Simulation summary

Task: estimate the PET-OMat-S (machine-learned potential) result for cubic YZn₄Ag (F4̄3m, #216) (remark: doubtful: the cell is unstable against strain in DFT).
Answer: C11 40.61 GPa, C12 80.08 GPa and C44 8.57 GPa

Q: What does PET-OMat-S (machine-learned potential) give for tetragonal RuCu (P4mm, #99)?
A: The E_form is 0.24 eV per atom.

Task: estimate the r²SCAN result for rhombohedral ZnAlAsS (R3m, #160).
Answer: mh* (harmonic average over directions) 0.305 m_e

Q: What does MACE-MPA-0 (machine-learned potential) give for rhombohedral ScInCO (R3̄m, #166)?
A: The shear modulus (VRH average) is 46.17 GPa, the modulus of elasticity (Hill average) is 123.3 GPa, the C11 is 213.9 GPa, the C12 is 84.17 GPa, the C13 is 80.41 GPa and the C33 is 208.3 GPa.